Q: What does HSE06 hybrid DFT give for trigonal thallium nickel plutonium fluoride (TlNiPuF₆) [P3̄1c, no. 163]?
A: The sizes of the largest moments within atomic spheres (Pu) is 4.39 μB and the sizes of the largest moments within atomic spheres (Ni) is 1.76 μB.

Task: estimate the r2SCAN meta-GGA result for tetragonal CaNiCuGa₂ intermetallic [I4̄m2, no. 119].
Answer: permittivity at 633 nm (ε1) -3.1 and permittivity at 633 nm (ε2) 12

Task: estimate the r2SCAN+rVV10 shifted to the HSE06 gap result for hexagonal rubidium manganese sulfide (Rb₆MnS₄) [P6₃mc, no. 186].
Answer: refractive index at long wavelengths 1.88, electronic permittivity 3.55, refractive index at 589 nm 1.98, birefringence at long wavelengths 0.010, birefringence at 589 nm 0.026 and onset of direct absorption at 1 per μm 2.57 eV

Q: What does r2SCAN meta-GGA give for Y3ZnN [Pm-3m]?
A: The electrons per atom (filled shells, Y 4d) is 2.0, the band centre from the Fermi level (filled shells, Y 4d) is -1.58 eV, the electrons per atom (filled shells, Zn 3d) is 9.9, the band centre from the Fermi level (filled shells, Zn 3d) is -6.32 eV, the electrons per atom (filled shells, N 2p) is 4.2 and the band centre from the Fermi level (filled shells, N 2p) is -3.71 eV.